At the r2SCAN+U, at the ground state's structure level, xenotime YPO4 [#141] shows a Ce(III) 5d level depth below EC (est.) of 1.24 eV. According to PBEsol, at the ground state's structure, KYSiS4 [#4] has a Ce(III) 5d level depth below EC (est.) of 0.61 eV. According to r2SCAN+U, at the ground state's structure, Sr2YSbO6 [#14] has a Ce(III) 5d level depth below EC (est.) of 0.04 eV. According to PBEsol, at the ground state's structure, orthorhombic LaYO3 [Pnma] has a Ce(III) 5d level depth below EC (est.) of 0.55 eV. According to PBEsol, at the ground state's structure, K3GdF6 [P21/c] has a Ce(III) 5d level depth below EC (est.) of 0.10 eV. At the r2SCAN+U, at the ground state's structure level, BaLaGa3O7 [#35] shows a Ce(III) 5d level depth below EC (est.) of -0.45 eV. According to PBEsol, at the ground state's structure, Ba2HfO4 [#139] has a Ce(III) 5d level depth below EC (est.) of 0.06 eV. According to PBEsol, at the ground state's structure, CaAl2O4 [P21/m] has a Ce(III) 5d level depth below EC (est.) of 1.42 eV. According to r2SCAN+U, at the ground state's structure, Sr3Al3N5 [P-1] has a Ce(III) 5d level depth below EC (est.) of 0.69 eV. At the r2SCAN+U, at the ground state's structure level, Sr3SiO5 [#130] shows a Ce(III) 5d level depth below EC (est.) of 1.39 eV.